amorphous SiO<sub>2</sub> surface with 4.1 OH groups per nm², band of the O-H stretch of hydrogen-bonded OH bonded to Si (the lower in wavenumber of 2 such; one mode per cell) at the reacting site after the step O-H* + O-Hf(OH)3* → (O)2Hf(OH)2* + H2O (earlier: HfCl4 binds at O-H and loses Cl as HCl, then H2O replaces the grafted group's Cl with OH, releasing HCl (three times)), simulation cell of 1.5 nm² by GGA-PBEsol (remark: such values missed their lab check in r2SCAN+rVV10; one small patch, and a learned potential made the glass; the product may have lower forms) -> harmonic wavenumber 2978 cm-1